Calculated properties

Compound & Symmetry & System & Theory & Remark & Result & experimental value \\
\hline
orthorhombic GaInNSb & Pmm2, orthorhombic & - & DFT (PBEsol) & - & formation enthalpy 0.07 eV/atom & - \\
cubic BaTiO3 & Pm-3m & +2% biaxial strain in the (001) plane & rigid-ion Morse (force field) & - & E(ε) − E(0) 6.261 meV per atom; mean in-plane stress σ∥ (positive = tensile) 3.805 GPa & - \\
orthorhombic GeMoSiZr & Pmmm, orthorhombic & - & DFT (PBEsol) & doubtful: it relaxed to a cell whose proportions differ from the given one's by over 8% & mean atomic volume 16.2 A^3/atom & - \\
tetragonal CoNi4Si10 & I4/m, tetragonal & at 2.5 GPa & SevenNet-l3i5 (machine-learned potential) & - & mean atomic volume 13.0 A^3/atom & - \\
orthorhombic Cs4Ge3S3 & Fmm2, orthorhombic & - & DFT (PBEsol) & - & mean atomic volume 35.4 A^3/atom & - \\
tetragonal As2BaCoFe & I-4m2, tetragonal & - & PBE+SOC & - & computed VBM–CBM gap 0.00 eV & - \\
willemite-II trisilicon tetranitride & - & at 1.5 GPa & PET-OMAD-S (machine-learned potential) & - & ΔH relative to P31c 75.03 meV per atom & - \\
trigonal ordered Al0.5In0.5Sb0.625As0.375 & P3m1, trigonal & - & DFT-LDA & - & computed VBM–CBM gap 0.00 eV & - \\
Mo3TiS5Se3 & P3m1 & - & optB88-vdW & doubtful: it includes the strain energy of another functional's geometry & formation enthalpy -0.86 eV/atom & - \\
cubic Pb3Sr & Pm-3m, cubic & (111)-plane biaxial strain: +3% & DFT (PBEsol) & doubtful & average vF 5.194 10⁵ m/s & - \\
tetragonal As2Pd2Sr & I4/mmm, tetragonal & at 8 GPa & DFT-LDA & - & a 4.211 Å; lattice constant c 9.996 Å; ρ 8.439 g/cm³; mean distance to the closest neighbouring atom 2.598 Å & As2Pd2Sr (I4/mmm) at ambient pressure: a = 4.383, c = 10.179 Å \\
ordered In2S0.5Se1.5Te & - & 2D sheet & DFT (PBEsol) & - & workfunction 5.43 eV & - \\
rhombohedral Ag4AsBr & R-3m, rhombohedral & - & MS2 & - & density of electronic states g(E) within roughly 0.2 eV on either side of the Fermi level 0.158 states/eV per atom & - \\
monoclinic AlCdClS2 & P2/m, monoclinic & - & DFT-LDA & - & ρ 3.679 g/cm³; mean distance to the closest neighbouring atom 2.417 Å; a 4.187 Å; b-axis lattice constant 3.423 Å; lattice constant c 7.662 Å; lattice parameter β (conventional cell) 100.8 degrees & - \\
tetragonal lutetium orthoniobate & P-4m2, tetragonal & at 12 GPa & DFT (PBEsol) & doubtful & mean atomic volume 10.3 A^3/atom & - \\
monoclinic Al2As3In2N & Pm, monoclinic & -2.4% [100] uniaxial strain & WC & - & computed VBM–CBM gap 0.00 eV & - \\
orthorhombic ordered Sn0.5Ge0.5O2 & Cmmm, orthorhombic & under biaxial strain of +1% in the (001) plane, other dimensions fixed & DFT (PBEsol) & without LO-TO splitting & highest phonon wavenumber at q = 0 (without LO–TO splitting) 748 cm^-1 & - \\
trigonal HfMoN2 & P-3m1, trigonal & (11-20)-plane biaxial strain: -1% & DFT (PBE) & - & computed VBM–CBM gap 0.00 eV & - \\
orthorhombic perovskite yttrium orthocobaltite & - & - & DFT (PBE) & - & mean atomic volume 10.5 A^3/atom & - \\
tetragonal Al4Cu15 & P4/mmm, tetragonal & under biaxial strain of -3% in the (001) plane, other dimensions fixed & r2SCAN meta-GGA & - & mean distance to the closest neighbouring atom 2.453 Å; minimum first-shell distance around Cu 2.364 Å; longest center-to-vertex distance in the Cu coordination polyhedron 2.546 Å & - \\
rhombohedral ordered Zr0.25Ti0.75N & R-3m, rhombohedral & - & MACE-MPA-0 (machine-learned potential) & - & mean atomic volume 10.2 A^3/atom & - \\
trigonal Cd5MgS5Se & P3m1, trigonal & at 0.5 GPa & SevenNet-0+D3(BJ) (machine-learned potential) & - & mean atomic volume 25.1 A^3/atom & - \\
tetragonal GeIScSe2 & I-4m2, tetragonal & - & r2SCAN meta-GGA & - & formation enthalpy -0.90 eV/atom & - \\
hexagonal AlCGaO & P6_3mc, hexagonal & - & DFT (PBEsol) & - & C13 78.19 GPa; C33 451.3 GPa; C44 60.83 GPa; νH 0.286; polycrystalline longitudinal sound velocity 7.896 km s⁻¹; polycrystalline shear wave velocity 4.323 km s⁻¹ & - \\